Simulation summary

[r²SCAN+rVV10] initially bare Pd(111), after adsorbing 11.4 F per nm², 0.79 nm² cell (remark: a rebuilt layer, which a real surface needn't reach; from a provisional projection; its electronic state is in doubt; r2SCAN+rVV10's magnetism here may be an artefact): ⟨ICOHP⟩ of intact Pd–Pd back bonds prior to surface modification (lifted surface Pd bearing 4 added F) = -0.96 eV, average ICOHP of the intact back bonds to Pd after modification, for a lifted surface Pd atom bonded to 4 added F = -0.33 eV